Computed values

crystal	symmetry	system	method	remark	result
ZrSn2S2Se4	No. 156	ε_[0001] = -2.4%, uniaxial	rVV10	-	elastic strain energy 1.616 meV/atom; axial stress under uniaxial loading (tensile positive) -0.868 GPa
InGeGaTe3	I4mm	-1% biaxial strain in the (100) plane	r²SCAN+SOC	-	elastic strain energy 1.027 meV/atom; mean biaxial stress (tension positive) -0.640 GPa
B-vanadia	No. 15	+4.5% equibiaxial strain in (010)	r2SCAN	-	elastic strain energy 32.56 meV/atom; mean biaxial stress (tension positive) 10.66 GPa
tripotassium vanadate	No. 121	(001)-plane biaxial strain: +2%, cell clamped out of plane	PET-OMat-S (machine-learned potential)	-	elastic strain energy 3.495 meV/atom; mean biaxial stress (tension positive) 1.276 GPa
Pd3Si2	R-3m	+2.4% biaxial strain in the (0001) plane	HSE06	doubtful	elastic strain energy 11.18 meV/atom
zinc telluride	No. 216	ε_[110] = +1.2%, uniaxial	r2SCAN	-	elastic strain energy 0.788 meV/atom; axial stress under uniaxial loading (tensile positive) 0.784 GPa
Zn2SiO4	I-42m	-0.5% uniaxial strain along [001]	LDA	-	elastic strain energy 0.034 meV/atom; axial stress under uniaxial loading (tensile positive) -0.187 GPa
CsKNaSb	No. 164	ε_[11-20] = -1.5%, uniaxial	PET-OMat-S (machine-learned potential)	-	elastic strain energy 0.597 meV/atom; axial stress under uniaxial loading (tensile positive) -0.301 GPa